Computed values

HSE06 gives interstitial O near the amorphous Al2O3/β-Ga2O3(-201) interface (4.2 Å into the β-Ga2O3 from interface 1, bonded to 2 O at charge +2, bonded to 3 Ga at charge -2) (remark: one site in one model; a metastable level; not converged with the cell's size; this method missed its lab check; includes rebonding) a vertical level above valence band of β-Ga2O3 (charge -1 to -2) of 5.12 eV, an ionic relaxation energy in charge state -2 after a vertical transition from charge state -1 of 2.36 eV, a vertical level above valence band of β-Ga2O3 (charge -2 to -1) of 0.98 eV, an ionic relaxation energy in charge state -1 after a vertical transition from charge state -2 of 1.78 eV and a ΔQ = (Σ mi ΔR_i²)^½ between charge states -1 and -2 of 4.8 amu^½ Å.